crystal	symmetry	theory	density of states within about 0.4 eV of the Fermi level [states/eV per atom]
ordered Ta0.75Nb0.25C	R-3m, No. 166	r2SCAN+rVV10	0.314